CdIn2GeN4 (space group I-42m) / r2SCAN / formation enthalpy -0.08 eV/atom
zinc beryllium telluride ZnBeTe2 (space group No. 115), face: (0 0 1) / r2SCAN+rVV10 / Wulff-shape surface energy Σγ_hkl A_hkl/ΣA_hkl 0.49 J/m^2 / proportion of the equilibrium particle surface occupied by the dominant facet type 69 % / ECS flatness 1.01 / elongation of the equilibrium crystal habit 1 / particle sphericity from the Wulff construction 0.90 / formation energy of a 5-nanometer particle -0.377 eV/atom
ZrCr5P3 (space group P21/m) / r2SCAN (remark: the magnetic order is undecided) / maximum local magnetic moment 2.84 μ_B / μ_0M 0.00 T / absolute spin polarisation at the Fermi level 0.00 %
ScB3O6 (space group No. 72) / r2SCAN for the defects, against the other code's G0W0 band edges / p-type pinning level above the G0W0 valence band edge 2.04 eV / E_CBM(G0W0) − E_F at the n-type doping limit 1.56 eV
barium strontium niobium oxide Ba3SrNb2O9 (space group No. 176), (10-14)-oriented surface / G0W0@r2SCAN, with the vacuum from r2SCAN / G₀W₀ ionisation potential (IP) 6.71 eV / EA (G0W0) 0.94 eV
AgZnInTe3 (space group Cm), (010) surface / HSE06, as a correction to r2SCAN+rVV10 / HSE06 ionisation potential (IP) for the lowest-energy facet 5.16 eV / electron affinity (EA) from the HSE06 hybrid functional 4.02 eV
Mn24HfSi7O32F16 (space group Cm) / r2SCAN+U / maximum local magnetic moment 4.23 μ_B / μ_0M 0.00 T / energy of the lowest non-ferromagnetic order relative to the ferromagnetic state -24 meV per magnetic atom
titanium tantalum silicide TiTaSi (space group No. 70), Co_{i} center / revTPSS / Co–host binding energy for a single guest atom -2.21 eV / volume occupied by a single inserted Co atom 10.7 Å³ / change in total magnetization of the cell upon insertion of one Co atom 0.00 μ_B
SbSe (space group No. 164) / HSE06 / calculated E_g 0.00 eV
Ti9C2O4(10-10) surface (space group No. 165) / the study of adsorption in HSE06 (starting from r2SCAN's structures) / H adsorption energy (HSE06) -1.146 eV
ordered GeTe0.75S0.25(120) surface (space group No. 13) / r2SCAN+rVV10 / surface energy per unit area 0.35 J/m^2
ordered Cd0.2Zn0.8Se (space group No. 119) / HSE06 / formation enthalpy -0.84 eV/atom
niobium nickel arsenide NbNiAs (space group No. 62) / r2SCAN, for its lowest face / surface energy γ 1.45 J/m^2 / Φ 4.50 eV
SiSe (space group Cmc21) / G0W0 with spin-orbit coupling / calculated E_g 1.14 eV
barium orthogermanate (Ba2GeO4) (space group No. 139) / r2SCAN+U / B_0 103 GPa
scandium titanium tantalum boride Sc8Ti9TaB36 (space group No. 166) / r2SCAN / volume per atom 9.2 Å³/atom
Bi4GeS7 (space group No. 164) / HSE06 / calculated E_g 1.26 eV
ordered CuIn0.5Al0.5Se0.5S1.5 (space group No. 1) / the study of doping limits (r2SCAN, against HSE06's band edges) / n-type dopability limit below the conduction-band minimum (CBM) 0.43 eV / p-type Fermi level limit above E_v -0.13 eV / lesser of the p-type doping limit above E_V and the n-type doping limit below E_C -0.13 eV
Tb5NiPb3 intermetallic (space group No. 193), (11-22)-oriented surface, no spin / r2SCAN / surface energy per unit area 1.01 J/m^2
triazidoheptazine (C6N16) (space group No. 176), (20-21)-oriented surface / r2SCAN+rVV10 / surface energy per unit area 0.17 J/m^2
Ba3Al2P4 (space group C2/c) / r2SCAN+rVV10 / net magnetization 0.00 μ_B/atom
Co(H2PO2)Cl·H2O (space group No. 61) / r2SCAN+rVV10 / D_calc 2.66 g/cm^3 / signed distance to the hull of all other phases (positive above) 78 meV per atom / atomisation energy per atom 3.90 eV/atom
ordered Mg0.2Cd0.8O (space group No. 156) / DD-RSH-CAM with spin-orbit coupling / calculated E_g 1.64 eV
Al4C2SeS (space group P21) / HSE06 / calculated E_g 3.34 eV
Zr2Cu (space group C2/m), (201) surface / r2SCAN / surface energy per unit area 1.85 J/m^2
Mn2FeCo (space group F-43m) / r2SCAN / D_calc 7.39 g/cm^3 / signed distance to the hull of all other phases (positive above) 207 meV per atom / atomisation energy per atom 3.92 eV/atom / DOS at E_F 0.87 per eV per atom
SrGeSe2 (space group No. 26) / HSE06+D3 / volume per atom 24.5 Å³/atom
scandium iridium germanide Sc3Ir2Ge3 (space group No. 63), (010)-oriented surface / r2SCAN / vacuum work function 3.55 eV
wulfenite (lead molybdate), neutral V_{O} center, O-rich / HSE06 / defect formation energy 4.65 eV
titanium tin oxide Ti4SnO10 (space group No. 2) / HSE06 / calculated E_g 3.45 eV
potassium bismuth oxide KBiO2 (space group No. 15), (010)-oriented surface / r2SCAN / valence band maximum below the vacuum level 4.02 eV
magnesium gold aluminum germanide Mg3AuAl3Ge2 (space group No. 189) / r2SCAN / volume per atom 17.9 Å³/atom